Simulation summary

According to transition-state theory on r²SCAN+rVV10, the reaction O-H* + Ru(EtCp)2 → O-Ru(EtCp)* + EtCpH (Ru(EtCp)2 = bis(ethylcyclopentadienyl)ruthenium) at a full inhibitor layer of butanoic acid (bound by nPrCOOH + OH* → C4H7O2* + H2O; 0.7 per nm²) on methylated a-SiO2 slab modeling SiOCH, bearing 2.8 Si-CH3 groups and 1.4 OH groups per nm² (supercell area 1.45 nm², p_gas = 10 Pa) (remark: not checked against measurements; one patch of a glass that a learned potential made; the slab may have a lower form; with estimated vibrations) has a log10 of the rate constant of desorption of the gaseous product in s⁻¹ (250 °C) of 5.7 and a log10 of the reaction probability per collision (250 °C) of -23.9.
According to transition-state theory on HSE06-D3(BJ)//r²SCAN+rVV10, the reaction Si-H* + HfCpCl3 → Si-Cl* + HfH(C5H5)Cl2 (HfCpCl3 = trichloro(cyclopentadienyl)hafnium) on Si(100)-(2×1) with H-Si-Si-H surface dimers (one H per dimer atom) (supercell area 1.18 nm², p_gas = 10 Pa) (remark: not checked against measurements) has a log10 of the rate constant of desorption of the gaseous product in s⁻¹ (250 °C) of 11.4.
At the transition-state theory on optB88-vdW//r²SCAN+rVV10 level, the reaction Si-H* + BuSH → Si-SBu* + H2 (BuSH = butanethiol) on 4H-SiC(0001), with one H on each top Si atom (0.98 nm² cell, gas at 10 Pa) (remark: not checked against measurements; on the hexagonally stacked one of this polytype's two terraces) shows a log10 of the rate constant of desorption of the gaseous product in s⁻¹ (250 °C) of 11.6.
At the transition-state theory on optB88-vdW//r²SCAN+rVV10 level, the reaction [C6H5S]* + Hf(NMe2)4 → NMe2* + [C6H5S]Hf(NMe2)3 (Hf(NMe2)4 = tetrakis(dimethylamido)hafnium) at a full inhibitor layer of benzenethiol (bound by PhSH + OH* → C6H5S* + H2O; 4.2 per nm²), less one molecule per cell, on amorphous HfO2 with 6.7 OH per nm² (1.19 nm² cell, gas at 10 Pa) (remark: not checked against measurements; one patch of a glass that a learned potential made; the separated products may be too high; with estimated vibrations) shows a log10 of the rate constant of desorption of the gaseous product in s⁻¹ (250 °C) of 12.8.
According to transition-state theory on optB88-vdW//r²SCAN+rVV10, the reaction Mo(CO)5* + H2 → Mo(CO)5(H2) (which leaves the surface) on β-Si3N4(0001) with 6.0 OH and 6.0 NH per nm², carrying the product of Mo(CO)6 → Mo(CO)5* + CO (supercell area 1.50 nm², p_gas = 10 Pa) (remark: not checked against measurements; the slab has a lower form) has a log10 of the rate constant of desorption of the gaseous product in s⁻¹ (250 °C) of 12.7.
According to transition-state theory on r²SCAN+rVV10, the reaction C2H5O* → C2H4 + O* + H* at a full inhibitor layer of ethanol (bound by EtOH + OH* → C2H5O* + H2O; 4.1 per nm²) on amorphous TiO2 surface with an OH density of 4.1 nm⁻² (lateral cell area: 1.46 nm²) (remark: this method missed its lab check on layers' densities and losses; one patch of a glass that a learned potential made) has a log10 of the rate constant of desorption of the gaseous product in s⁻¹ (250 °C) of 11.6.
According to transition-state theory on r²SCAN+rVV10, the reaction C2H5O* + H* → EtOH at a full inhibitor layer of ethanol (bound by EtOH + OH* → C2H5O* + H2O; 5.4 per nm²) on amorphous Al2O3 surface with an OH density of 7.2 nm⁻² (lateral cell area: 1.11 nm²) (remark: this method missed its lab check on layers' densities and losses; one patch of a glass that a learned potential made; the slab has a lower form) has a log10 of the rate constant of desorption of the gaseous product in s⁻¹ (250 °C) of 9.8.
According to transition-state theory on r²SCAN+rVV10, the reaction O-H* + MoO2Cl2 → O-MoO2Cl* + HCl at a full inhibitor layer of acetylacetone (enol) (bound by Hacac + OH* → C5H7O2* + H2O; 3.0 per nm²) on hydroxylated m-ZrO2(-111) with 4.5 bridging OH/nm² (supercell area 1.33 nm², p_gas = 10 Pa) (remark: not checked against measurements; with estimated vibrations) has a log10 of the rate constant of desorption of the gaseous product in s⁻¹ (400 °C) of 11.6 and a log10 of the reaction probability per collision (400 °C) of -7.6.
At the transition-state theory on ωB97M-V//r²SCAN+rVV10 level, the reaction Si-H* + aniline → Si-NHPh* + H2 on Si0.5Ge0.5(100)-(2×1), with one H on each dimer atom (1.22 nm² cell, gas at 10 Pa) (remark: not checked against measurements; one random arrangement of the alloy) shows a log10 of the rate constant of desorption of the gaseous product in s⁻¹ (250 °C) of 12.7.
According to transition-state theory on r²SCAN+rVV10, the reaction CH3O3S* + H2 → MeSO3H + H* at a full inhibitor layer of methanesulfonic acid (bound by MeSO3H → CH3SO3* + ½ H2; 5.4 per nm²) on bare Cu(111) (1.48 nm² cell, gas at 10 Pa) (remark: this method missed its lab check on layers' densities and losses) has a log10 of the rate constant of desorption of the gaseous product in s⁻¹ (250 °C) of 9.0 and a log10 of the reaction probability per collision (250 °C) of -8.8.
According to transition-state theory on r²SCAN+rVV10, the reaction C5H7O2* + H* → Hacac at a full inhibitor layer of acetylacetone (enol) (bound by Hacac + OH* → C5H7O2* + H2O; 2.8 per nm²) on wurtzite-structure (B4) CoO(0001) with 5.7 bridging OH per nm², standing in for the native oxide of cobalt (lateral cell area: 1.40 nm²) (remark: this method missed its lab check on layers' densities and losses) has a log10 of the rate constant of desorption of the gaseous product in s⁻¹ (250 °C) of 6.1.
At the transition-state theory on optB88-vdW//r²SCAN+rVV10 level, the reaction O-H* + HfCl4 → O-HfCl3* + HCl at a full inhibitor layer of (dimethylamino)trimethylsilane (bound by SiMe3(NMe2) + H* → SiC3H9* + C2H7N; 2.7 per nm²), less one molecule per cell, on OH-terminated a-MoO3 (4.1 OH/nm²) as a model for molybdenum native oxide (supercell area 1.46 nm², p_gas = 10 Pa) (remark: not checked against measurements; a surface atom is drawn up, over an unknown barrier; one patch of a glass that a learned potential made; with estimated vibrations) shows a log10 of the rate constant of desorption of the gaseous product in s⁻¹ (250 °C) of 12.8.
According to transition-state theory on r²SCAN+rVV10, the reaction C2H3O* + H2 → C2H4O + H* at a full inhibitor layer of acetic acid (bound by AcOH → C2H3O* + O* + ½ H2; 3.9 per nm²) on bare Mo(110) (1.54 nm² cell, gas at 10 Pa) (remark: this method missed its lab check on layers' densities and losses) has a log10 of the rate constant of desorption of the gaseous product in s⁻¹ (250 °C) of 4.8 and a log10 of the reaction probability per collision (250 °C) of -8.5.
At the transition-state theory on optB88-vdW//r²SCAN+rVV10 level, the reaction [C4H9S]* + HfI4 → I* + [C4H9S]HfI3 at a full inhibitor layer of butanethiol (bound by BuSH → C4H9S* + ½ H2; 5.7 per nm²) on bare Ru(0001) (1.57 nm² cell, gas at 10 Pa) (remark: not checked against measurements; the separated products may be too high; with estimated vibrations) shows a log10 of the rate constant of desorption of the gaseous product in s⁻¹ (250 °C) of 12.2.